First-principles data

Within hybrid DFT (HSE06), hydrogen interstitial close to the amorphous HfO₂/amorphous InGaZn₄O₇ interface (depth of 6.4 Å in amorphous InGaZn₄O₇ from interface 2, 1 O neighbor(s) in charge state +1, 1 Ga neighbor(s) in charge state -1) (remark: one site in one model; a metastable level; the glass itself may hold the carrier; this method missed its lab check) is found to have a thermodynamic transition level ε(0/-1) relative to the valence band maximum of amorphous InGaZn₄O₇ of 1.62 eV, a conduction band minimum of amorphous InGaZn₄O₇ minus the (0/-1) charge transition level of 0.85 eV, a thermodynamic transition level ε(0/-1) relative to the valence band maximum of amorphous HfO₂ of 1.66 eV and a conduction band minimum of amorphous HfO₂ minus the (0/-1) charge transition level of 3.90 eV.
an O vacancy near the interface of amorphous Al2O3 on amorphous InGaZn4O7 (4.1 Å into the amorphous Al2O3 from interface 1, at a site bonded to 3 Al) was studied in TASK (remark: one site in one model; one charge is only metastable; the defect moves or rebonds away from this site; not converged with the cell's size; a lower structure may be missing; the same calculation in HSE06 missed its lab check), where its thermodynamic transition level ε(+2/+1) relative to the valence band maximum of amorphous InGaZn₄O₇ equals 4.27 eV and its thermodynamic transition level ε(+2/0) relative to the valence band maximum of amorphous InGaZn₄O₇ equals 3.41 eV.